First-principles data

- intermetallic Sr$_8$RuIr$_3$ (space group Pm$\bar{3}$m, #221): HSE06 hybrid DFT (remark: doubtful: the cell and its end members may not have kept one structure) energy of mixing from Sr2Ir and Sr2Ru in the Fm-3m structure -0.890 meV/atom